{"compound": "(101) surface of α-cristobalite SiO2 with 4.9 Q³ silanols/nm²", "system": "band of the symmetric C-H stretch of CH2 bonded to C and O (3 modes per cell) at the reacting site after the step O-H* + Hf(OEt)4 → O-Hf(OEt)3* + EtOH, simulation cell of 1.6 nm²", "method": "rev-vdW-DF2", "remark": "not checked against measurements; the product may have lower forms", "absolute IR intensity A per cell (E-field perpendicular to the surface) [km/mol]": 120}
{"compound": "β-Si3N4(0001) with 6.0 NH2 and 6.0 NH per nm²", "system": "band of the rock of NH2 bonded to Si (mixed with the Si-N stretch of NH2 bonded to Si; motion of the slab's own bonds; the lower in wavenumber of 2 such; one mode per cell) at the reacting site after the step N-H* + N-Hf(NH2)3* → (N)2Hf(NH2)2* + NH3 (earlier: HfCl4 binds at N-H and loses Cl as HCl, then NH3 replaces the grafted group's Cl with NH2, releasing HCl (three times)), 1.5 nm² cell", "method": "rev-vdW-DF2", "remark": "not checked against measurements; the product may have lower forms; less sure, as it couples to atoms that were held", "absolute IR intensity A per cell (E-field perpendicular to the surface) [km/mol]": 10}